First-principles data

crystal	space group	case	theory	result	experiment
LuSc2N3	C2/m	Ba substituting for Lu, 1 in 5	SevenNet-l3i5+D3(BJ) (machine-learned potential)	substitution energy 6.70 eV	-
Cs$_{3}$OCl	P6$_{3}$/mmc	-	DFT (PBE)	mean clamped-ion dielectric constant 3.132; long-wavelength index of refraction (isotropic average) 1.770	-
Li3Ga2	R-3m	neutral Ga vacancy, 35-atom cell	DFT (PBEsol)	mean radial shift ⟨Δr⟩ of the defect's first neighbours (negative if inward) -0.154 Å; largest displacement of a host atom 2.215 Å	-
2H-SnS2	P-3m1	sheet, 1 layer	PBE+D3	valence band maximum below the vacuum level 6.78 eV	SnS2 (P-3m1): ionisation energy = 6.44 eV (single crystal, 300 K, slight surface contamination, possible band bending, XPS)